Calculated properties

Ni2Sc2Zn in Immm
functional: PBEsol
V/N: 15.3 Å3/atom

HgGeTeO6 in P312
functional: SCAN
CBM effective mass: 0.21 mₑ

Hf2Ni4ZnGa in P-3m1, +0.8% uniaxial strain along [1-100]
functional: PBEsol
V/N: 13.9 Å3/atom

Ge5SSe5 in Cm
functional: SOGGA
density of states within about 0.4 eV of the Fermi energy: 0.384 states/eV per atom